Simulation summary

Formula  Symmetry  Case  Method  Remark  Result
Si3Ge (P-4m2) with Al on 6.25% of the Ge sites (7.5×10²⁰ cm⁻³)  -  ordered alloy, periodic array of neutral dopants, at the undoped r2SCAN lattice, no spin-orbit coupling  LAK on r2SCAN geometries  not checked against measurements  ratio of doped to pristine band group velocity at the Fermi level, with supercell folding corrected for 0.98; spectral weight of the unfolded band at the Fermi surface 91 %; Al-projected weight of the band at E$_{F}$ 3.4 %; site-projected band weight at the Fermi surface (replaced atom, before doping) 2.1 %
the reaction C2H5* + O* → C2H4* + OH* on Pt(111)  -  -  rev-vdW-DF2  this method missed its lab check  activation barrier with respect to the separately adsorbed reactants 1.19 eV
diamond cubic silicon  -  substitutional N atom, neutral, 1 unpaired electron, N relaxed off the site, 1e20 defects/cm³, 300 K, relaxation-time approximation  HSE06 (partly with r2SCAN force constants) + T-matrix and Boltzmann transport  the same calculation in r2SCAN missed its lab check; leaves out scattering by the defect's spin or reorientation; from a small supercell, whose images affect the defect strongly  frequency up to which the spectral thermal conductivity integrates to 50% of κ$_{lat}$ 1.5 THz; mean free path below which phonons carry 50% of the heat 1700 nm
the gas-phase reaction Mg(OEt)2 + NH3 → Mg(NH2)(OEt) + EtOH  -  -  transition-state theory on ωB97M-V//PBE0-D3(BJ)  not checked against measurements; the saddle lies below the separated products; the reactants first form a complex; the barrier from the reactants' complex may be much higher  base-10 logarithm of the per-molecule reaction rate in s⁻¹ at 200 °C and p(co-reactant) = 100 Pa 2.3; base-10 logarithm of the per-molecule reaction rate in s⁻¹ at 300 °C and p(co-reactant) = 100 Pa 3.4; base-10 logarithm of the per-molecule reaction rate in s⁻¹ at 400 °C and p(co-reactant) = 100 Pa 4.2
amorphous Ga2O3  -  O atom (bonded to 3 Ga; 2.88 Å from the defect) at an O vacancy holding one H (charge +1; as H on metal; the missing O was bonded to 3 Ga; nearest metals Ga at 1.8 Å, Ga at 1.8 Å, Ga at 2.6 Å, Ga at 3.1 Å and Ga at 3.4 Å)  HSE06 on r2SCAN geometries  such values missed their lab check; a learned potential made the glass  NQCC C_Q for ¹⁷O 6.69 MHz
amorphous SiOCN with 11% H (modelled as Si40O40N18C10H14)  -  reaction Si-C + HF → Si-F + H-C of one molecule with one Si-C bond, at one 1.84 Å bond picked for a low transition state, with the attacked Si bonded to 2 O, 1 N and 1 C, and the leaving C to 4 Si at angles of 96°, 103° and 119° to the bond  PBE0-D3(BJ) on r2SCAN+rVV10 geometries  the glass is a bond-switching model  calculated Γ-point band gap of the cell before the molecule is introduced 6.46 eV; calculated cell bandgap at the Γ point with the molecule adjacent, prior to reaction 6.48 eV; calculated zone-centre energy gap of the cell at the product geometry 6.38 eV
bcc molybdenum  -  diffusion of Mo-site Cu via Mo vacancies, path: the lowest for long-range travel  PBEsol  this method missed its lab check  migration energy E$_{m}$ at ΔV/V$_{0}$ = -1.5% (hydrostatic) 1.266 eV; migration energy E$_{m}$ at ΔV/V$_{0}$ = +1.5% (hydrostatic) 1.293 eV; diffusion barrier with -2% equibiaxial strain applied in the (110) plane (most favourable orientation) 1.174 eV; diffusion barrier with +2% equibiaxial strain applied in the (110) plane (most favourable orientation) 1.197 eV; E$_{m}$ under [100] uniaxial stress at -1% strain (most favourable orientation) 1.259 eV; E$_{m}$ under [100] uniaxial stress at +1% strain (most favourable orientation) 1.263 eV
aqueous reaction Si(NH$_{2}$)$_{2}$F-NHSiH$_{3}$ + H$_{3}$PO$_{4}$ + H$_{3}$O⁺ (Si–N cleavage, silicon nitride cluster model)  -  3 further explicit waters, etchant at 1 mol/L, its parts already together, associative path  PBE0-D3(BJ)/SMD//B3LYP-D4  this method missed its lab check  Gibbs free energy change at 25 °C from the separated reactants to transition state 4 (H-transfer step) -85.9 kJ/mol; Gibbs free energy change from the separated reactants to the fourth intermediate (an adduct) at 25 °C -117.4 kJ/mol; Gibbs free energy of the fifth intermediate (adduct) relative to the separated reactants at 25 °C -132.1 kJ/mol; free energy of the sixth transition state (Si-N bond breaking) relative to the isolated reactants at 25 °C -86.7 kJ/mol; product-complex free energy at 25 °C, referenced to the free reactants -131.3 kJ/mol
4H-SiC (space group P6₃mc) with 0.781% of the C atoms replaced by Ge (3.8×10²⁰ cm⁻³)  -  periodic array of neutral dopants, site beside 4 Si (quasi-cubic), at the undoped r2SCAN lattice, site symmetry 3m, no spin-orbit coupling  TASK on r2SCAN geometries  not checked against measurements; another form is close in energy, and other methods may prefer it  calculated doped-supercell band gap (filled to empty bands, sampled k-points) 2.493 eV
a-SiO$_{2}$ slab with 4.1 surface OH per nm²  -  RuO4 adsorbed on a full inhibitor layer of butyl(dimethylamino)dimethylsilane (bound by SiMe2(nBu)(NMe2) + H* → SiC6H15* + C2H7N; 2.1 per nm²), less one molecule per cell,, 1.45 nm² cell  HSE06-D3(BJ)//r2SCAN+rVV10  not checked against measurements; one patch of a glass that a learned potential made; the slab has a lower form  molecular ΔE$_{ads}$ (negative for binding) -0.57 eV
gaseous HfCp2H2⁻  -  doublet, anion of: bis(cyclopentadienyl)dihydridohafnium  ωB97X-D3(BJ)  -  angle between two Hf–H bonds 89 degrees
hydroxylated m-ZrO$_{2}$($\bar{1}$11) with 4.5 × 10¹⁴ bridging OH/cm²  -  reaction [C4H10O3P]H* + MoO2Cl2 → [C4H10O3P]MoO2Cl* + HCl at a full inhibitor layer of butylphosphonic acid (bound by BuPO3H2 + OH* → PC4H10O3* + H2O; 4.5 per nm²), 1.33 nm² cell  r2SCAN+rVV10  an unconfirmed saddle; the reference layer relaxed to a lower form  transition-state Bader charge of the reacting O atom -1.36 e; transition-state Bader charge of the reacting H atom 0.50 e; transition-state Bader charge of the reacting Mo atom 2.55 e; transition-state Bader charge of the reacting Cl atom -0.52 e
non-crystalline Ga-Zn oxide of metal composition Ga:Zn = 1:5  -  Ga atom (neighbours O at 1.80, 1.82, 1.83 and 1.93 Å; nearest metal Zn at 3.00 Å; 4.48 Å from the defect) at an O vacancy (charge +1; the missing O was bonded to 5 Zn; nearest metals Zn at 2.2 Å, Zn at 2.2 Å, Zn at 2.3 Å, Zn at 2.4 Å and Zn at 2.7 Å)  HSE06 on r2SCAN geometries  not checked against measurements; a learned potential made the glass; it may ionize in a larger cell; this method's Ga and In couplings were 30 to 70% too small in two measured radicals; the isotropic part lacks core polarization; this form is never the stable one in HSE06  A$_{iso}$(⁶⁹Ga) 45.9 MHz; ⁶⁹Ga hyperfine tensor eigenvalue closest to zero 42.8 MHz; ⁶⁹Ga hyperfine coupling A$_{yy}$ (intermediate-magnitude principal value) 43.1 MHz; ⁶⁹Ga HFC tensor principal value of greatest magnitude 51.9 MHz
reaction WBr5(g) → W(s) + 5/2 Br2(g)  -  -  RPBE//rev-vdW-DF2  this method missed its lab check, putting depositions too far uphill  E$_{elec}$(products) − E$_{elec}$(reactants) 3.13 eV; ΔG at 200 °C with each gas at 1 bar 2.23 eV; ΔG at 300 °C with each gas at 1 bar 2.05 eV; ΔG at 400 °C with each gas at 1 bar 1.88 eV
amorphous In-Ga-Zn oxide (In:Ga:Zn = 1:1:2)  -  Zn atom (neighbours O at 1.88, 1.93 and 2.26 Å; H at 1.67 and 1.69 Å; nearest metal Ga at 2.78 Å; 1.67 Å from the defect) at an O vacancy holding two H (charge +1; as two H on metals; the missing O was bonded to 1 In and 3 Zn; nearest metals Zn at 1.8 Å, Zn at 2.1 Å, In at 2.1 Å, Zn at 2.6 Å and Zn at 3.5 Å)  HSE06 on r2SCAN geometries  a learned potential made the glass; this form is never the stable one in HSE06  atomic s spin population ρ$_{s}$ in the PAW sphere -0.017 electrons; n$_{p}$↑ − n$_{p}$↓ within the atomic PAW sphere -0.011 electrons; d-projected spin population within the atomic PAW sphere 0.102 electrons
amorphous HfO2 between TiN(001) electrodes with 5.2 more O per nm²  -  interstitial O (4.3 Å into the amorphous HfO2 from the electrode's outer plane; nearest its centre are O at 0.0 Å, Hf at 1.9 Å and Hf at 1.9 Å) in a stack  PBEsol on r2SCAN geometries  atoms' shifts narrowly missed their lab check; one small model of the interface; the stack has a lower, rebuilt form; includes a wider rearrangement of the stack; atoms move off their sites  defect-induced Hf 4f BE shift without final-state effects (one atom 1.9 Å from the defect center, lower signed value of the 2 site types there) -0.71 eV; defect-induced Hf 4f core-level binding energy shift (initial-state approximation, single atom at 1.9 Å from the defect centre, higher-valued of 2 groups there) -0.22 eV; defect-induced initial-state O 1s core-level shift for one atom 2.5 Å from the defect center -0.76 eV; defect-induced initial-state O 1s core-level shift for one atom 2.8 Å from the defect center -0.34 eV; defect-induced O 1s BE shift without final-state effects (one atom 2.9 Å from the defect center, lower signed value of the 2 site types there) -0.21 eV; defect-induced O 1s core-level binding energy shift (initial-state approximation, single atom at 2.9 Å from the defect centre, higher-valued of 2 groups there) -0.13 eV
CoSi  P213  F trapped at a vacancy of Co, F next to 1 Si  r²SCAN  -  closest F-Si contact 1.73 angstrom; F–vacancy distance (vacancy on the nearest ideal Co site) 0.82 angstrom
Al substituting for N in free-standing single-layer h-BN  -  -  HSE06  the same atoms are lower as another defect; such sites, shapes and spins missed their lab check  N_↑ − N_↓ (q = +1) 1 μ_B; nearest-neighbour Al–B distance in charge state +1 2.25 angstrom; Q$_{B}$(Al) at q = +1 0.91 e; N_↑ − N_↓ (q = 0) 0.0 μ_B; nearest-neighbour Al–B distance in charge state 0 2.13 angstrom; Q$_{B}$(Al) at q = 0 0.96 e
HZO  Pc, no. 7  defect pair of a Ga dopant on a Hf site and a H interstitial, polar orthorhombic phase, Hf and Zr in alternate (001) planes, charge -2, atom: Hf with 1 H at 1.98 Å and 7 O at 2.06 to 2.47 Å, 2.0 Å from the defect  PBEsol ΔSCF on r2SCAN geometries  such values missed their lab check, which had only other elements; the frozen core may make Hf's shifts 10 to 20% too large  Hf 4f core-level binding energy shift from the defect-free crystal -0.44 eV
Ta$_{4}$N$_{5}$  I4/m, no. 87  Cu dopant on a Ta site  optB86b-vdW on r2SCAN geometries  not checked against measurements  heat of solution of copper (references: bulk Cu and bulk Ta) 3.68 eV
2H-aluminum nitride  -  defect pair of an Al-site vacancy and a N-site vacancy, charge +3, spin 3/2, about Cs symmetry, nucleus: N with 4 Al at 1.89 Å, 2.88 Å from the atom with the most spin, mean of 2 alike  PBEsol on HSE06 geometries  a state with opposed spins is lower; the ground state is unsure  isotropic part of the nitrogen-14 hyperfine tensor 0.89 MHz; ¹⁴N dipolar HFCC A$_{dip}$ (A∥ = A$_{iso}$ + 2A_dip) 1.14 MHz; e²Qq/h (¹⁴N) 0.38 MHz; net unpaired spin inside the atomic Voronoi polyhedron 0.064 electrons
niobium phosphide  I4$_{1}$md, no. 109  freestanding [100]-oriented nanowire, 0.61 nm in diameter,, 6 atoms per repeat, as Nb3P3, 300 K, current along the wire  RPBE on rescaled r2SCAN geometries  not checked against measurements  ballistic conductance at E − E$_{F}$ = -0.2 eV 4.99 G₀; ballistic conductance at E − E$_{F}$ = -0.1 eV 4.96 G₀; ballistic conductance at E − E$_{F}$ = +0.1 eV 4.97 G₀; ballistic conductance at E − E$_{F}$ = +0.2 eV 4.69 G₀
a-InGaZnO (In:Ga:Zn = 4:1:1)  -  In atom (bonded to 6 O at 2.06 to 2.42 Å), defect-free, quenched sample 4  r²SCAN  such values missed their lab check, which had only other elements; a learned potential made the glass  indium-115 quadrupolar coupling C_Q -329 MHz; EFG asymmetry parameter η 0.72
clean (10$\bar{1}$0) facet of GaN  -  etch step HF(g) → F (on 1 Ga) + H (on 1 N) (HF splitting its H-F bond, starting over Ga and N), 0.99 nm² cell  r2SCAN+rVV10  charges from the smooth valence density  q$_{Bader}$ summed over the atoms from the gas (adsorbed product state) -0.30 e
wurtzite-type Al$_{0.67}$Sc$_{0.33}$N(0001) capacitor with Ti-terminated TiN(111) electrodes at zero bias  -  8 cation planes thick, ordered alloy with zigzag chains of the rarer cation, rock-salt TiN strained to fit the film, abrupt single-domain model, with 2/3 N added for each outermost cation at its top interface, polarized away from the top interface  r2SCAN+rVV10  not checked against measurements; the electrode is strained by up to 5.6%; an electrode reconstructed  out-of-plane polarization at the film center normalized to the bulk value 101 %
adsorbate-free GaAs(001)-β2(2×4)  -  reaction In(CH3)3(g) → In(CH3)2* + CH3* (dissociative adsorption) at the two atoms of one dimer (bare As and bare As), the dimer is a top one, 2.55 nm² cell  r2SCAN+rVV10  not checked against measurements  adsorption energy of the reactant before it reacts (negative values mean binding) -0.71 eV; reaction energy ΔE, separated reactants → product -1.55 eV
antipolar Pbca Hf$_{0.5}$Zr$_{0.5}$O$_{2}$ co-doped with 6.25% V on the cation sublattice and 3.12% N on the anion sublattice  -  stress-free, one quasi-random Hf15Zr15V2O62N2 cell  r²SCAN  not checked against measurements  short lattice constant of the pseudocubic cell 5.009 angstrom; intermediate pseudocubic lattice parameter 5.071 angstrom; max(a$_{pc}$, b$_{pc}$, c$_{pc}$) 5.231 angstrom
acidic hydrolysis of Si(CH$_{3}$)$_{3}$-OSi(CH$_{3}$)$_{3}$ at the Si-O bond by H$_{3}$O⁺ in aqueous solution  -  3 further explicit waters, etchant at 1 mol/L, direct path with no adduct  ωB97M-V/C-PCM//B3LYP-D4  this method missed its lab check; a structure keeps a stray imaginary mode; probably too high, as the hydronium must stay beside the bond  Gibbs energy of the transition state relative to the separated reactants (Si-O forms and Si-O breaks, 25 °C) 87.1 kJ/mol
non-crystalline In-Ga oxide of metal composition In:Ga = 1:1  -  Ga atom (bonded to 4 O; 2.80 Å from the defect) at interstitial H (charge +1; as a hydroxyl; nearest metals In at 2.7 Å, Ga at 2.7 Å, In at 2.7 Å, Ga at 2.8 Å and In at 2.9 Å)  HSE06 on r2SCAN geometries  such values missed their lab check; a learned potential made the glass; includes a lasting rearrangement of the glass  nuclear quadrupole coupling constant C_Q of ⁷¹Ga 6.8 MHz
system of one Ne atom and a single unsupported 1H-WS$_{2}$ sheet without defects  -  -  HSE06-D3(BJ) on r2SCAN+rVV10 geometries  r2SCAN+rVV10 missed its lab check on the few such cases measured; partly strain, at r2SCAN+rVV10's lattice constant  permeation TS energy (gas-phase reference) 9.34 eV; energy difference between the permeation transition state and the physisorbed state 9.37 eV; E(highest point of passage) − E(well inside the opening) 0.004 eV
amorphous form of In$_{2}$O$_{3}$  -  O atom (bonded to 4 In; 3.69 Å from the defect) at an O vacancy (charge 0; the missing O was bonded to 4 In; nearest metals In at 2.0 Å, In at 2.0 Å, In at 2.4 Å, In at 2.7 Å and In at 4.0 Å)  r²SCAN  not checked against measurements; a learned potential made the glass; it may ionize in a larger cell; with the core hole its sign may differ  initial-state O 1s core-level binding energy shift relative to the O average in the defect-free film -0.17 eV; O 1s binding energy shift in the initial-state approximation, relative to the same atom without the defect 0.04 eV
Ga-doped wurtzite Al$_{0.67}$Sc$_{0.33}$N with Ga on 8.33% of cation sites  -  (0001) film at +3% biaxial strain, one quasi-random Al28Sc16Ga4N48 cell, uniform polarization reversal through the layered hexagonal structure  r2SCAN+rVV10  not checked against measurements  ΔE$_{sw}$ (switching barrier) 82.5 meV per formula unit; relative energy of the reversed state (initial state = 0, dopants not redistributed) 2.9 meV per formula unit